Computed values

- Pt₃Ag₂B (Cmcm, orthorhombic): r²SCAN+D4 shear modulus 38 GPa, Young's modulus 108 GPa
- Cs₃TiMo₂(SO₄)₆ (P1̄, triclinic): r²SCAN+U shear modulus 19 GPa, Young's modulus 46 GPa
- Hf₃TaWSi₃N (P6₃22, hexagonal): r²SCAN shear modulus 137 GPa, Young's modulus 339 GPa
- CsRbAl₂Te₄ (C2/c, monoclinic): r²SCAN+rVV10 shear modulus 9 GPa, Young's modulus 23 GPa
- SrAl₂Si₃S₁₀ (P4/mcc, tetragonal): r²SCAN+rVV10 shear modulus 18 GPa, Young's modulus 43 GPa
- Ni₂₇Bi₁₅S₁₆ (P1, triclinic): r²SCAN shear modulus 22 GPa, Young's modulus 59 GPa
- Sc₄ZrN₅ (Immm, orthorhombic): r²SCAN shear modulus 174 GPa, Young's modulus 414 GPa
- Sc₄SiTe₃ (P2/c, monoclinic): r²SCAN shear modulus 41 GPa, Young's modulus 101 GPa